DFT results

Cs3(PF6)Te in P4/mbm; r2SCAN+rVV10; crystallographic density Dx 3.48 g/cm^3; ΔE vs. competing phases 117 meV/atom; cohesive energy of the solid 3.76 eV atom⁻¹
LiBe2AlTe4 in Pc; r2SCAN; crystallographic density Dx 4.50 g/cm^3; ΔE vs. competing phases 33 meV/atom; cohesive energy of the solid 3.36 eV atom⁻¹
AcB6 in P-6m2; r2SCAN; crystallographic density Dx 5.51 g/cm^3; ΔE vs. competing phases 483 meV/atom; cohesive energy of the solid 5.93 eV atom⁻¹; total density of states (TDOS) at EF 0.04 per eV per atom
LiBiS2 in Fdd2; r2SCAN; crystallographic density Dx 5.36 g/cm^3; ΔE vs. competing phases 12 meV/atom; cohesive energy of the solid 3.28 eV atom⁻¹
Li7Ag2As3 in P63/m; r2SCAN+rVV10; crystallographic density Dx 4.11 g/cm^3; ΔE vs. competing phases 13 meV/atom; cohesive energy of the solid 2.86 eV atom⁻¹
Al31BiSb16As16 in C2, no spin; HSEsol; crystallographic density Dx 4.23 g/cm^3
Ti5Ta3Al2B8C2 in P6_3/mmc; r2SCAN; crystallographic density Dx 7.33 g/cm^3; ΔE vs. competing phases 37 meV/atom; cohesive energy of the solid 6.87 eV atom⁻¹; total density of states (TDOS) at EF 0.20 per eV per atom
ZrGeSi in Cmcm; PBEsol; crystallographic density Dx 6.23 g/cm^3; ΔE vs. competing phases -2 meV/atom; total density of states (TDOS) at EF 0.22 per eV per atom
RbY3(CN2)5 in Pnna; r2SCAN; crystallographic density Dx 2.95 g/cm^3; ΔE vs. competing phases 16 meV/atom; cohesive energy of the solid 6.11 eV atom⁻¹
CaO3 in Aea2; r2SCAN+rVV10; crystallographic density Dx 3.08 g/cm^3; ΔE vs. competing phases 83 meV/atom; cohesive energy of the solid 4.29 eV atom⁻¹
LuY3S6 in P21/m; r2SCAN+rVV10; crystallographic density Dx 5.00 g/cm^3; ΔE vs. competing phases 10 meV/atom; cohesive energy of the solid 6.00 eV atom⁻¹
Hf9Ta7N24 in R-3; r2SCAN; crystallographic density Dx 10.90 g/cm^3; cohesive energy of the solid 7.27 eV atom⁻¹
Sc3GeSi4 in Amm2; r2SCAN; crystallographic density Dx 3.87 g/cm^3; ΔE vs. competing phases 44 meV/atom; cohesive energy of the solid 4.94 eV atom⁻¹; total density of states (TDOS) at EF 0.41 per eV per atom
BiIrSe in P2_13; r2SCAN; crystallographic density Dx 12.49 g/cm^3; ΔE vs. competing phases -73 meV/atom; cohesive energy of the solid 4.29 eV atom⁻¹; vs experimental value: density 12.82 g/cm³ (pyrite type, 298 K, ordered, X-ray density)
CuZn2AlS4 in I-42m; r2SCAN; crystallographic density Dx 3.83 g/cm^3; ΔE vs. competing phases 1 meV/atom; cohesive energy of the solid 3.76 eV atom⁻¹
orthorhombic dimanganese boride in Fddd; r2SCAN; crystallographic density Dx 7.29 g/cm^3; ΔE vs. competing phases 37 meV/atom; cohesive energy of the solid 4.49 eV atom⁻¹; total density of states (TDOS) at EF 0.22 per eV per atom; vs experimental value: density 7.19 g/cm³ (orthorhombic, FeCrB type, single crystal, X-ray diffraction)
LuReC2 in P63/mmc; r2SCAN; crystallographic density Dx 13.93 g/cm^3; ΔE vs. competing phases 96 meV/atom; cohesive energy of the solid 7.09 eV atom⁻¹; total density of states (TDOS) at EF 0.07 per eV per atom
Sc4N3Br in R-3m; r2SCAN; crystallographic density Dx 4.55 g/cm^3; ΔE vs. competing phases 119 meV/atom; cohesive energy of the solid 5.84 eV atom⁻¹; total density of states (TDOS) at EF 0.42 per eV per atom
CsBa3Si4 in P2_1/m; r2SCAN+rVV10; crystallographic density Dx 4.21 g/cm^3; ΔE vs. competing phases 70 meV/atom; cohesive energy of the solid 3.74 eV atom⁻¹; total density of states (TDOS) at EF 0.39 per eV per atom
Ag8Cd3MnSn3SiTe12S4 in Pm; r2SCAN+rVV10; crystallographic density Dx 5.73 g/cm^3; ΔE vs. competing phases 95 meV/atom; cohesive energy of the solid 3.08 eV atom⁻¹
SrLa3Al4O12 in P4/mmm; r2SCAN; crystallographic density Dx 6.13 g/cm^3; cohesive energy of the solid 6.53 eV atom⁻¹; total density of states (TDOS) at EF 0.419 per eV per atom
Cs2AuI5 in I4mm; r2SCAN+rVV10; crystallographic density Dx 4.99 g/cm^3; ΔE vs. competing phases 32 meV/atom; cohesive energy of the solid 2.50 eV atom⁻¹
BeWN2 in P63mc; r2SCAN+rVV10; crystallographic density Dx 10.38 g/cm^3; ΔE vs. competing phases -101 meV/atom; cohesive energy of the solid 6.43 eV atom⁻¹
Li2MgNi in F-43m; r2SCAN; crystallographic density Dx 2.71 g/cm^3; ΔE vs. competing phases 132 meV/atom; cohesive energy of the solid 2.32 eV atom⁻¹; total density of states (TDOS) at EF 0.37 per eV per atom